Computed values

KNaCa2Br6 (R3) was studied in HSE, where its computed VBM–CBM gap equals 5.77 eV.
the BaIr4Si4(001) surface (I4/m, #87) (4.1 Å slab) was studied in r2SCAN+SOC (remark: doubtful), where its density of states N(E) averaged over approximately EF ± 0.2 eV equals 0.600 states/eV per atom.
Mg2AgInS4 (Cm, #8) was studied in HSE, where its CBM effective mass equals 0.23 m0.
Within GGA-PBEsol, Fe3Co8Pd2 (C2/m, #12) is found to have a total magnetic moment per atom of 1.67 μ_B/atom.
Within r²SCAN, Ba3ScNb2O9 (P-3m1, #164) is found to have a density of states N(E) averaged over approximately EF ± 0.4 eV of 0.211 states/eV per atom.
In experiments on undoped CdSnP2 (chalcopyrite, I-42d), the band gap is 1.17 eV (direct, lowest interband transition A). Ca replacing Cd in CdSnP2 chalcopyrite (1 out of 8) was studied in HSE12s, where its computed largest energy gap near the Fermi level equals 1.298 eV and its computed energy gap between occupied and unoccupied states equals 1.298 eV.
Within r2SCAN+D3(BJ)-ATM, the MgY2Au(110) surface (P4/mmm, #123) (10.4 Å slab) is found to have a density of states N(E) averaged over approximately EF ± 0.2 eV of 0.801 states/eV per atom.
Measurements on undoped MgGeP2 (sphalerite, F-43m) find a band gap of 2.0 eV. Ta replacing Mg in chalcopyrite MgGeP2 (10% Ta doping) was studied in r2SCAN+D3(BJ), where its computed largest energy gap near the Fermi level equals 0.618 eV and its computed energy gap between occupied and unoccupied states equals 0.000 eV.